Computed values

* amorphous In-Ga-Zn-O (In:Ga:Zn = 3:1:1), O atom (neighbours In at 2.13 Å (which has 5 O), Ga at 2.16 Å (5 O), In at 2.22 Å (5 O), In at 2.27 Å (5 O)), pristine, quenched model 2, 1 eV broadening, energies calibrated against the measured ZnO peak: r2SCAN with half a core hole (remark: not checked against measurements; a learned potential made the glass) peak cross-section of the O K-edge absorption (1st of 3 peaks) 1.36 Mb, peak cross-section of the O K-edge absorption (2nd of 3 peaks) 0.68 Mb, peak cross-section of the O K-edge absorption (3rd of 3 peaks) 0.96 Mb
* amorphous In-Ga-Zn oxide (In:Ga:Zn = 1:3:2), O atom (neighbours Ga at 1.85 Å (which has 4 O), Ga at 1.87 Å (4 O), Zn at 2.02 Å (4 O)), defect-free, quenched sample 1, rearranged to a lower form, 1 eV broadening, energy scale calibrated to ZnO's measured peak: r2SCAN with half a core hole (remark: not checked against measurements; a learned potential made the glass) peak cross-section of the O K-edge absorption (1st of 2 peaks) 1.52 Mb, peak cross-section of the O K-edge absorption (2nd of 2 peaks) 0.49 Mb
* amorphous-phase InGaZnO4, O atom (of a hydroxyl; neighbours Ga at 1.88 Å (which has 4 O), Zn at 2.09 Å (5 O), Zn at 2.25 Å (5 O); H at 0.974 Å; 0.97 Å from the defect) at interstitial H (charge +1; as a hydroxyl; nearest metals Ga at 2.4 Å, Zn at 2.5 Å, Zn at 2.7 Å, Zn at 2.8 Å and Ga at 3.0 Å), spectral broadening 1 eV, measured ZnO peak used as the energy calibration standard: LAK with a full core hole on r2SCAN geometries (remark: not checked against measurements; a learned potential made the glass) peak cross-section of the O K-edge absorption (1st of 2 peaks) 1.86 Mb, peak cross-section of the O K-edge absorption (2nd of 2 peaks) 0.66 Mb
* amorphous In-Ga-Zn-O (In:Ga:Zn = 1:1:4), O atom (neighbours Ga at 1.84 Å (which has 4 O), Zn at 1.92 Å (5 O), Zn at 1.95 Å (4 O)), pristine, quenched model 3, 1 eV broadening, energies calibrated against the measured ZnO peak: r2SCAN with half a core hole (remark: not checked against measurements; a learned potential made the glass) peak cross-section of the O K-edge absorption (1st of 3 peaks) 1.01 Mb, peak cross-section of the O K-edge absorption (2nd of 3 peaks) 1.00 Mb, peak cross-section of the O K-edge absorption (3rd of 3 peaks) 0.50 Mb